Calculated properties

r²SCAN+rVV10 predicts that SnO2(110) on top of tetragonal BaTiO3(110), lattice match 2 has a work of separation of 1.59 J/m², a shortest distance across of 2.02 Å and an interface dipole of 1.47 eV.
r²SCAN+rVV10 predicts that RuAl(110) in contact with orthorhombic perovskite-type LaScO3(001) (remark: this method failed a lab check: a work of adhesion's change between two substrates) has a work of separation of 1.63 J/m², a work of adhesion (at most twice the metal's surface energy) of 1.63 J/m² and a contact angle of 113 degrees.